At the LAK on r2SCAN geometries level, an O atom (bonded to 2 In and 1 Ga; 3.99 Å from the defect) at interstitial H (charge +1; as a hydroxyl; nearest metals In at 2.4 Å, In at 2.4 Å, In at 2.8 Å, In at 2.9 Å and In at 2.9 Å) in amorphous In-Ga oxide (In:Ga = 3:1) (remark: such values missed their lab check; a learned potential made the glass; the sign means little, as η is near 1) shows a ¹⁷O quadrupolar coupling constant C_Q of -3.44 MHz.

According to r2SCAN on HSE06 geometries, the complex formed by an O-site vacancy and a La-for-Al substitution (V_O–La_Al) in alpha-alumina (charge +1, spin 1/2, about C1 symmetry, nucleus: Al with 5 O at 1.78 to 2.00 Å, 2.94 Å from the atom with the most spin) (remark: the isotropic part lacks core polarization) has an a_iso(²⁷Al) of 85.2 MHz and a ²⁷Al anisotropic hyperfine constant b (A∥ = a + 2b) of 10.5 MHz.